BiF4In (C2/c, No. 15) was studied in DFT (PBEsol) (remark: without LO-TO splitting), where its ω_max(Γ) equals 469 cm⁻¹.